1. Zr3Fe4In (space group C2/m): DFT-HSE06 calculated E_gap 0.00 eV
2. Li2 S4 Sb1 Sc1 (space group P2/m): DFT-HSE06 calculated E_gap 1.87 eV
3. ordered Mg0.2Cd0.2Hg0.6S (space group R3m), (11-20) slab, film 6.2 angstroms in thickness: DFT-HSE06 calculated E_gap 2.24 eV
4. Cu4MoWSe8 (space group I-4m2): DFT-HSE06 calculated E_gap 1.50 eV
5. ordered TaPd9In1.5Ga0.5 (space group I4/mmm): HSE03 calculated E_gap 0.00 eV
6. Al1 La1 Si2 (space group P-3m1), (11-20) slab, film 4.2 angstroms in thickness: HISS+SOC calculated E_gap 0.00 eV
7. Al3 La3 Rh1 Sn2 (space group P-62m), (10-10) slab, film 19.3 angstroms in thickness: rev-vdW-DF2 calculated E_gap 0.00 eV
8. Hf8 Sn1 (space group I4/mmm), (101) slab, film 7.8 angstroms in thickness: HISS calculated E_gap 0.00 eV
9. B1 Ni2 Pd1 (space group Cmcm): AM05 calculated E_gap 0.00 eV
10. TiV5CrMo (space group Immm): HISS calculated E_gap 0.00 eV
11. Ag8 Ga1 Zn2 (space group C2/m), (001) slab, film 12.2 angstroms in thickness: r²SCAN+SOC calculated E_gap 0.00 eV
12. SrLa4Se5 (space group I4/mmm): DFT-HSE06 calculated E_gap 0.00 eV
13. Ta3V2Ni (space group Cmmm): DFT-HSE06 calculated E_gap 0.00 eV
14. Cd3S2Se (space group P63mc): DFT-PBEsol calculated E_gap 0.71 eV
15. La3Cr2N6 (space group I4/mmm), (101) surface, 3.7 Å film: DFT-PBEsol calculated E_gap 0.00 eV
16. corundum-type In2O3: GW (G₀W₀@r²SCAN) calculated E_gap 2.50 eV [measured: optical gap = 3.7 eV (corundum (α))]
17. Mg2ZnSSe2 (space group Cmc21), (100) surface, 6.2 Å film: DFT-HSE06 calculated E_gap 3.52 eV
18. Cd1 O3 Sr2 (space group P-3m1): DFT-HSE06 calculated E_gap 3.64 eV
19. La1 N4 Na2 Re1 (space group C2): r²SCAN0 calculated E_gap 3.56 eV
20. Ga1 Pd2 Sn1 Sr1 (space group P4/nmm), (100) slab, film 9.2 angstroms in thickness: DFT-PBEsol calculated E_gap 0.00 eV
21. Mg1 S3 Zn2 (space group Imm2), (010) slab, film 5.8 angstroms in thickness: DFT-r2SCAN calculated E_gap 3.03 eV
22. Fe3 Hf2 Sn1 (space group P6_3/mmc), (10-10) slab, film 8.8 angstroms in thickness: DFT-HSE06 calculated E_gap 0.00 eV
23. Ba2 Br2 C1 N2 (space group C2/m), (010) slab, film 11.5 angstroms in thickness: DFT-HSE06 calculated E_gap 4.00 eV
24. S2 Se2 Sn1 Zr1 (space group Pmn2_1), isolated sheet, layer number N = 1: HISS calculated E_gap 1.02 eV